DFT results

r2SCAN+rVV10 gives a loss peak (mostly the O-H stretch of weakly hydrogen-bonded OH bonded to Si) in the infrared difference spectrum (after less before, reacting groups only, field normal to the surface, 20 cm-1 line width) of the step O-H* + HfCl4 → O-HfCl3* + HCl on hydroxylated (101) face of α-cristobalite SiO2 with 4.9 OH nm⁻² present as single silanols (cell area 1.6 nm²) (remark: not checked against measurements; the product may have lower forms) an IR band strength lost per cell, taken as that of one line with the same peak amplitude of 36 km/mol.
r2SCAN+rVV10 gives a loss peak (mostly the Si-H stretch of SiH2 bonded to two Si; the higher in wavenumber of 2 such) in the infrared difference spectrum (after less before, reacting groups only, field normal to the surface, 20 cm-1 line width) of the step H* + H* → H2(g) (with both atoms from the first of two neighbouring top atoms that aren't dimerised (SiH-H and GeH-H); each site atom also has an outer H) on Si(001)-(2×1) surface covered with adsorbed hydrogen (cell area 2.4 nm²) (remark: not checked against measurements; this method's intensities are noisy on Si and Ge, and weak ones by twofold or more; the product may have lower forms) an IR band strength lost per cell, taken as that of one line with the same peak amplitude of 10 km/mol.